Simulation summary

Formula  Space group  Method  Computed VBM–CBM gap [eV]
monoclinic TlIF₄  No. 15  HSE06 hybrid DFT  4.27